We ran r²SCAN on an O atom (bonded to 1 In and 3 Zn at 1.94 to 2.36 Å) in amorphous In-Zn oxide (In:Zn = 1:2) (defect-free, quenched sample 5) (remark: such values missed their lab check; a learned potential made the glass) and found that its ¹⁷O C_Q is 1.67 MHz and its EFG asymmetry parameter η is 0.70.

We ran GGA-PBEsol on the band of the bend of OH bonded to Si (mixed with the Si-O stretch of OH bonded to Si; motion of the slab's own bonds; 2 modes per cell) at the reacting site before the step O-H* + SiMe3(NEt2) → O-SiMe2(NEt2)* + CH4 on OH-terminated α-cristobalite SiO2(101) with 4.9 single Si-OH groups per nm² (1.6 nm² per periodic cell) (remark: such values missed their lab check in r2SCAN+rVV10) and found that its intensity-weighted band centre (harmonic) is 991 cm^-1.

When boron arsenide (BAs) (space group F-43m, No. 216) (under uniaxial compression along [110], all other stress components relaxed) is calculated with r²SCAN, the elastic modulus E in the small-strain limit is 318 GPa.

When the phosphorus-phosphorus pair (P_Te–P_Te) in zinc blende cadmium telluride (charge +2, C1 symmetry, local vibrational mode: the 6th highest of 7 found about its light atoms) is calculated with r²SCAN, the fraction of the mode's kinetic energy on a Cd atom 2.60 Å from the defect's P atom is 0.05, the fraction of the mode's kinetic energy on a Te atom 2.59 Å from the defect's P atom is 0.02 and the displacement angle θ relative to ⟨111⟩ (one P of the two in the defect) is 17 deg.

When zinc in place of an titanium atom in amorphous TiSi (site average) is calculated with r²SCAN (remark: a learned potential made the glass), the net atomic charge of Zn from Bader analysis is -0.05 e, the Bader atomic volume of Zn is 14.7 Å3, the local magnetic moment of Zn is 0 Bohr magnetons and the shortest interatomic distance from Zn is 2.50 angstrom.

When N trapped at a vacancy of Ti in TiB2 (space group P6/mmm) (N next to 2 B) is calculated with r²SCAN (remark: not checked against measurements), the ZPE-uncorrected E_bind(N_i–vacancy) with attraction taken as positive is 1.84 eV and the vacancy trapping energy of interstitial nitrogen with zero-point correction (positive when trapping is favorable) is 1.87 eV.

When a Cl atom (bonded to Si, and to Hf of the surface) of intact adsorbed SiMe3Cl on fluorine-terminated m-HfO2(001) with a bridging F density of 7.6 nm⁻² (areal coverage of 0.95 per square nanometer) is calculated with r2SCAN ΔSCF on r2SCAN+rVV10 geometries (remark: not checked against measurements; one of several forms of this termination; the surface is metastable, as it has a lower form; at best metastable, as a reacted form is lower), the Cl 2p3/2 binding energy minus that of Cl bonded to Si in gaseous SiMe3Cl is 0.32 eV, the initial-state part of the Cl 2p3/2 shift (relative to Cl bonded to Si in gaseous SiMe3Cl) is 1.60 eV and the final-state (screening) part of the Cl 2p3/2 shift (relative to Cl bonded to Si in gaseous SiMe3Cl) is -1.28 eV.

When a C atom (bonded to 2 C and N) of intact adsorbed aniline on bare (101) surface of anatase TiO2 (areal coverage of 0.86 per square nanometer) is calculated with HSE06 ΔSCF on r2SCAN+rVV10 geometries (remark: not checked against measurements), the C 1s binding energy shift vs. C bound to N and 2 C in gaseous aniline is -0.02 eV.

When N/Ir(111) (EtCp precoverage 1.9 nm⁻²) (slab cell with a surface area of 1.61 nm²) is calculated with optB88-vdW//rev-vdW-DF2 (remark: the same calculation in rev-vdW-DF2 missed its lab check on clean surfaces), the E_f (vs. NH3(g), H2(g)) is 0.62 eV.

When the reaction of H3O⁺(aq) with the AlN model cluster AlCl2(H2O)-NHAl(OH)2(H2O) that hydrolyzes the Al–N bond (hydrolysis reaction, 3 additional explicit waters, etchant concentration 1 mol/L) is calculated with LC-ωPBE-D3(BJ)/SMD//B3LYP-D4 (remark: this method missed its lab check; the change with temperature is unreliable; the metal has fewer neighbors than in many solids, so may react far more easily than its film; the metal may hold too few waters; ωB97M-V's barriers on metals are below measured ones; forms with a further bridge, which can be much lower, were left out), the per-bond log10 TST rate (rate in s⁻¹) for 1 M etchant at T = 80 °C is 5.8 and the per-bond log10 TST rate (rate in s⁻¹) for 1 M etchant at T = 160 °C is 5.7.

We ran r²SCAN on Sc on Si's site next to Ti on Si's site in 4H-SiC (space group P63mc) (4H polytype, charge -1, on the Si site with 4 C at 1.88 to 1.89 Å) (remark: such values missed their lab check) and found that its initial-state Si 2p ΔBE referenced to the defect-free host (1 atom, distance to defect center 4.1 Å, algebraic minimum over 2 nonequivalent sites at that distance) is -0.47 eV, its Si 2p BE shift vs. defect-free bulk in the initial-state approximation (single atom 4.1 Å from the defect centre, higher-valued of 2 environments at this distance) is -0.26 eV and its initial-state Si 2p core-level binding energy shift relative to the pristine crystal for an atom 4.6 Å from the defect center is -0.32 eV.

When a single Co adatom at a B step (with a triangular microfacet) of Ag(111) is calculated with transition-state theory on PBEsol with r2SCAN+rVV10's prefactor (remark: the same calculation in r2SCAN+rVV10 missed its lab check on barriers; only a scale, as the barrier is under 3 kT), the terrace diffusion hop rate per path at 25 °C is 1.2e+11 s⁻¹, the terrace diffusion hop rate per path at 100 °C is 2.2e+11 s⁻¹, the terrace diffusion hop rate per path at 250 °C is 4.2e+11 s⁻¹ and the terrace diffusion hop rate per path at 400 °C is 6.1e+11 s⁻¹.

When Ni2Al3 (space group P-3m1, No. 164) (Ni2Al3-type (D5₁₃), [10-10] uniaxial-stress tension) is calculated with r²SCAN, the lateral strain normal to both the tensile axis and [-12-10] at 15% elongation is -1.1 %, the lateral strain normal to both the tensile axis and [-12-10] at 17.5% elongation is -1.1 %, the lateral strain normal to both the tensile axis and [-12-10] at 20% elongation is -1.1 % and the lateral strain normal to both the tensile axis and [-12-10] at 22.5% elongation is -0.9 %.

We ran HSE06-D3(BJ)//r2SCAN+rVV10 on the etch step (*GeF)(*Si)2SiF + H(g) → (*Si)2SiHF + *GeF• (H• breaking the Si-Ge dimer bond, from the Si side) on Si0.5Ge0.5(100)-(2×1):F (one F per dimer atom) (at a site with one Si that starts bonded to F at 1.60, Si at 2.35, Si at 2.36 and Ge at 2.47 Å, whose 2.47 Å bond breaks, 1.22 nm² cell) (remark: its k-points omit Γ, so the gap may be too wide; one random arrangement of the alloy) and found that its calculated Eg of the thin slab before reaction, surface states included is 1.82 eV, its pre-reaction highest occupied energy level of the slab with respect to vacuum is -7.38 eV, its lowest unoccupied level of the slab relative to the vacuum level before reaction is -5.55 eV and its calculated energy gap Eg of the thin slab with its surface states after reaction, before product desorption is 1.36 eV.

When an antimony-on-zinc substitution in indium gallium zinc oxide (ZnInGaO4) (space group R3m, No. 160) (ordered model, q = +3) is calculated with r2SCAN + T-matrix (remark: not checked against measurements; the defect's scattering is probably a little low; a charged defect's resonance can depend on the cell's size; the real, disordered material conducts heat much less well), the lowest resonant phonon-scattering frequency, sharp or broad, from the scattering phase shifts is 2.4 THz.

We ran a mean-field microkinetic model on rev-vdW-DF2 (worse than guessing on published processes) on thermal ALD MoSi2 from Mo(C6H6)2 + Si2H6 (in that order) on Mo/Si-terminated tetragonal MoSi2(110) (doses: 10 Pa for 2 s then 100 Pa for 10 s, with 5 s purges) (remark: this model missed its lab check; the model has no sink for the precursor's carbon, so any that stays limits growth; no growth of MoSi2, with solid C favoured; that may be false, as this functional puts deposition too far uphill) and found that its net Mo atom uptake per ALD cycle at 400 °C is 0.00 atoms/nm² and its net Si atom uptake per ALD cycle at 400 °C is 0.00 atoms/nm².